Simulation summary

## Cl1 Ni1 O1, 2D sheet
DFT-PBEsol results
mean distance to the closest neighbouring atom: 2.018 Å
z_max − z_min of the atomic positions: 4.867 Å
lattice parameter along the a axis: 3.061 Å
unit cell dimension b: 3.746 Å
avg. NN distance at the Ni site (4 neighbors): 1.950 Å

## triclinic Br10 Co1 Y6 (P-1, No. 2), uniaxial ε_[100] = -3%, ε⊥ = 0
DFT-PBEsol results
mean distance to the closest neighbouring atom: 2.727 Å
d_min(Co–first shell): 2.503 Å
longest Co bond length in the first coordination shell: 2.616 Å

## Ge1 Se4 Sn1, 2D sheet
DFT-PBE results
mean distance to the closest neighbouring atom: 2.625 Å
z_max − z_min of the atomic positions: 3.140 Å
lattice parameter along the a axis: 3.747 Å
unit cell dimension b: 6.503 Å
avg. NN distance at the Ge site (6 neighbors): 2.613 Å

## hexagonal Se2 Ta1 Te2 W1 (P-6m2, No. 187), uniaxial ε_[1-100] = +1.6%, ε⊥ = 0
rev-vdW-DF2 results
mean distance to the closest neighbouring atom: 2.678 Å
d_min(Se–first shell): 2.617 Å
longest Se bond length in the first coordination shell: 2.629 Å